monoclinic NiRh$_{6}$Cu (C2/m) by r²SCAN => net magnetic moment μ 0.26 μB per atom
tetragonal La$_{2}$YMgFe (P4/mmm) by r²SCAN => net magnetic moment μ 0.00 μB per atom
hexagonal Mg$_{4}$MnB$_{10}$ (P6/mmm) by r²SCAN => net magnetic moment μ 0.00 μB per atom
orthorhombic titanium trifluoride (Cmmm) by r²SCAN+U => net magnetic moment μ 0.00 μB per atom
monoclinic Na$_{2}$Cr$_{2}$SnSe$_{6}$ (C2/m) by r²SCAN => net magnetic moment μ 0.00 μB per atom
tetragonal TaNi$_{14}$Zn (P4/mmm) by r²SCAN => net magnetic moment μ 0.44 μB per atom
tetragonal TiTa$_{4}$Fe$_{5}$ (P4/mmm) by r²SCAN => net magnetic moment μ 0.40 μB per atom
Ni2CoSe2 (Ibam) by r²SCAN => net magnetic moment μ 0.00 μB per atom